r2SCAN+rVV10 gives La4P3S (Cmmm) a ΔEf of -2.03 eV/atom.